DFT results

| compound | symmetry | case | functional | remark | result |
|---|---|---|---|---|---|
| beta1-ZnNi | - | crystal structure from r2SCAN | HSE06 hybrid DFT | - | vF (Fermi-surface average) 11.3 ×10⁵ m/s |
| gaseous GaBrI | - | name: bromoiodogallium | ωB97M-V without VV10//ωB97X-D3(BJ) | not checked against measurements | electronic contribution to the mean static polarizability 13.9 Å^3 |
| dimerized Si(100)-(2×1), θ(H) = 1 ML, one H on every dimer atom | - | reaction Si-H* + Ir(acac)3 → Si-Ir(acac)2* + Hacac (ligand exchange on a hydrogen-ended surface), surface supercell of 1.18 nm² | RPBE//r2SCAN+rVV10 | not checked against measurements | ΔE_des of the gaseous product -0.70 eV |
| Co on Pt's site in free-standing monolayer 1T-PtSe2 | - | - | rev-vdW-DF2 | - | lowest-energy charge state for a mid-gap Fermi level -1 e |
| β-Si3N4(0001) with 6.0 NH2 and 6.0 NH per nm² | - | band of the scissor of NH2 bonded to N (mixed with the wag of NH2 bonded to N; one mode per cell) at the reacting site after the step N-MoF5* + N2H4 → N-MoF4(NHNH2)* + HF (earlier: MoF6 binds at N-H and loses F as HF; one surface proton had also moved), 1.5 nm² cell | rev-vdW-DF2 | not checked against measurements; the product may have lower forms | IR intensity per cell from the dynamic dipole normal to the surface 13 km/mol |
| aqueous species Ag(OH)₂⁻ | - | linear, S = 0 | ωB97M-V/SMD//B3LYP-D4 with no outer waters | - | HOMO energy -8.925 eV; E(LUMO) (may correspond to a diffuse state) 0.813 eV; continuum solvation energy -292.8 kJ/mol; magnitude of the dipole moment with the center of mass as origin 2.67 D |
| Cl substituting for Si at the symmetric Σ3 [11̄0] tilt grain boundary with (112) boundary plane in fluorite CoSi₂ | - | one segregated atom for every 1.04 nm² of boundary | RPBE | not checked against measurements; the fracture surfaces are metastable | Rice-Wang change in cleavage work per impurity atom (negative when embrittling), impurity at its minimum-energy site on either cleaved surface -3.29 eV |
| bare Mo(110) vs. methylated a-SiO₂ as a SiOCH model (2.8 nm⁻² Si-CH₃, 1.4 nm⁻² OH) | - | initial uptake of tricarbonyl(cycloheptatriene)molybdenum with no inhibitor, 10 Pa precursor partial pressure | transition-state theory on optB88-vdW//r2SCAN+rVV10 (no better than guessing on published processes) | r2SCAN+rVV10 missed its lab check on sticking probabilities; first steps on ideal surfaces, not a film's selectivity; one patch of a glass that a learned potential made; the limits are for a further step that takes 1 s or no time; the slab may have a lower form; this approach missed its lab check on selectivity; uptake on Mo(110) may be too high; uptake on SiOCH may be too low | log10 uptake-rate ratio, Mo(110) over SiOCH, at 150 °C (lower bound) 5.1; log10 uptake-rate ratio, Mo(110) over SiOCH, at 250 °C (lower bound) 5.4; log10 uptake-rate ratio, Mo(110) over SiOCH, at 350 °C (lower bound) 5.6; upper bound on log10 of the uptake-rate ratio, Mo(110) to SiOCH, at 150 °C 10.8; upper bound on log10 of the uptake-rate ratio, Mo(110) to SiOCH, at 250 °C 12.3; upper bound on log10 of the uptake-rate ratio, Mo(110) to SiOCH, at 350 °C 12.1 |
| SiF3 adsorbed on Si-terminated tetragonal WSi2(112) | - | - | rev-vdW-DF2 | - | minimum Si-Si bond length between adsorbate and surface 2.33 angstrom; adsorbate F–Si bond length 1.60 angstrom |
| bare (111)-oriented iridium surface | - | C atom (in C4CrO4; bonded to O and Cr; one of 3 alike) of reacted Cr(CO)6 (split into C4CrO4 (on Ir) and 2 × CO (on Ir)), at a coverage of 0.98/nm² | RPBE ΔSCF on r2SCAN+rVV10 geometries | not checked against measurements; other products may be lower | C 1s CLS with the bare substrate's work function added, vs. gaseous Cr(CO)₆ (C site bonded to O and Cr) -2.71 eV |
| Ag-doped Rh(110) (one substitutional dopant, site 4.0 Å below the surface) | - | - | rev-vdW-DF2 | - | vertical position of Ag above the clean surface's outermost atoms -3.89 angstrom; off-site relaxation distance of silver 0.06 angstrom; d_min(Ag–Rh) 2.71 angstrom; q_Bader(Ag) 0.04 e; largest shift in a host atom's position 0.09 angstrom |
| B2 PdAl | Pm-3m | - | RPBE + Boltzmann transport with electron-phonon scattering | the same calculation in r2SCAN missed its lab check | resistivity due to electron-phonon scattering at 295 K 8.38 uOhm cm; λ_mfp at 295 K, from ρλ/ρe-ph 9.88 nm |
| single Rh atom adsorbed on clean MgO(100) | - | - | transition-state theory on rev-vdW-DF2 with r2SCAN+rVV10's prefactor | the same calculation in r2SCAN+rVV10 missed its lab check on barriers | hopping rate per path in the easiest direction at 25 °C 3.7e+09 s⁻¹; hopping rate per path in the easiest direction at 100 °C 1.1e+10 s⁻¹; hopping rate per path in the easiest direction at 250 °C 3.7e+10 s⁻¹ |
| gaseous W(C6H6) | - | name: (benzene)tungsten | binary-encounter-Bethe (BEB) theory on Hartree-Fock orbitals with an ωB97M-V threshold | not checked against measurements; Hartree-Fock's electronic state may differ from DFT's; a ground state's spin is unsure | total ionization cross section at an incident electron energy of 8 eV 1.27 Å²; total ionization cross section at an incident electron energy of 10 eV 2.80 Å²; total ionization cross section at an incident electron energy of 12 eV 4.34 Å²; total ionization cross section at an incident electron energy of 15 eV 6.68 Å²; total ionization cross section at an incident electron energy of 20 eV 10.4 Å²; total ionization cross section at an incident electron energy of 30 eV 15.5 Å² |
| the reaction AlHCl* → AlH* + Cl* on Al-terminated γ-TiAl(110) | - | - | optB88-vdW//rev-vdW-DF2 | this method puts whole depositions too far uphill | ΔEr (each adsorbed species calculated separately) 0.18 eV |
| wurtzite-type CoO(0001) surface with a bridging OH coverage of 5.7 nm⁻² (model of the native oxide of Co) | - | reaction O-H* + SiMe3(NMe2) → O-SiMe3* + HNMe2 (SiMe3(NMe2) = (dimethylamino)trimethylsilane), 1.40 nm² slab cell, gas phase at 10 Pa | transition-state theory on optB88-vdW//r2SCAN+rVV10 | r2SCAN+rVV10 missed its lab check on sticking probabilities; a lower path may exist; the saddle may be that of another motion; this method nearly closes the oxide's gap; with estimated vibrations | Arrhenius Ea of the reaction from the adsorbed state at 250 °C 0.78 eV; decadic logarithm of the rate coefficient in s⁻¹ for reaction out of the adsorbed state at 250 °C 3.6; log kb (base 10, backward reaction, s⁻¹) at 250 °C 1.7; log10 of the probability of reaction per gas-surface collision at 250 °C -6.5 |
| aqueous cleavage of the In-O bond of In(OH)2(H2O)-OSn(OH)3 (a cluster model of an oxide of In, Ga, Zn or Sn, such as IGZO or ITO) by H2O2 (keeping its O-O bond) | - | plus 3 explicit H2O, etchant conc. 1 M, route beginning with attachment of the incoming group to the metal | LC-ωPBE-D3(BJ)/SMD//B3LYP-D4 | this method missed its lab check; the change with temperature is unreliable; the metal has fewer neighbors than in many solids, so may react far more easily than its film; the metal may hold too few waters; ωB97M-V's barriers on metals are below measured ones; forms with a further bridge, which can be much lower, were left out | log10(k_Eyring/s⁻¹) per bond at 80 °C with 1 mol/L etchant 6.8 |
| w-AlN(0001) capacitor (Ta(110) electrodes, shorted, V = 0) | - | single-domain slab with 8 cation planes, bcc tantalum strained to fit it, atomically abrupt interfaces | TASK on r2SCAN+rVV10 geometries | the same calculation in r2SCAN+rVV10 missed its lab check; includes any change in the interface's bonding | Φn(P away from electrode) − Φn(P toward electrode) -0.80 eV |
| gas-phase dissociative ionization e⁻ + TaO(OMe) → TaO + OCH3⁺ (rearranged) + 2 e⁻ | - | - | PBE0-D3(BJ)//ωB97X-D3(BJ) | not checked against measurements | thermochemical threshold at 0 K 11.94 eV |
| reaction Ni(CO)4* → Ni(CO)3* + CO* on Al/Ni-terminated NiAl(110) precovered with 5.3 CH3 per nm² | - | A = 0.94 nm² | rev-vdW-DF2 | this method missed its lab check on clean surfaces' barriers; counts from the reactant's rearranged layer; the top may be too high, as its layer is in a higher form than the reactant's; it binds differently on the clean surface | ΔΔE_TS (covered − clean, each vs. gas phase) 0.06 eV |
| a-In₂O₃ | - | In atom (bonded to 5 O at 2.02 to 2.60 Å), defect-free quenched configuration #1 | HSE06 on r2SCAN geometries | such values missed their lab check, which had only other elements; a learned potential made the glass; the sign means little, as η is near 1 | ¹¹⁵In C_Q -334 MHz |
| (0001) facet of LaF₃ | - | reaction LaH2* + F* + SiH4(g) → LaH3* + SiH3F(g) at a top La atom (originally bonded to 9 F), cell area 1.33 nm² | r2SCAN+rVV10 | not checked against measurements | reaction energy ΔE for taking up the ligand 1.27 eV |
| gas-phase ligand exchange between SiF₄ and SiH₃N(CH₃)₂ to form SiF₃N(CH₃)₂ and SiH₃F | - | - | PW6B95-D3(BJ)//ωB97X-D3(BJ) | not checked against measurements | heat of reaction ΔH at 298 K -15.3 kJ/mol |
| gas-phase reaction MoOBr4 + SiH4 → Mo(O)HBr3 + SiH3Br | - | - | transition-state theory on PBE0-D3(BJ) | not checked against measurements | log10 of the pseudo-first-order rate coefficient (s⁻¹) at 200 °C under 100 Pa of the co-reactant -5.6; log10 of the pseudo-first-order rate coefficient (s⁻¹) at 300 °C under 100 Pa of the co-reactant -4.2; log10 of the pseudo-first-order rate coefficient (s⁻¹) at 400 °C under 100 Pa of the co-reactant -3.1 |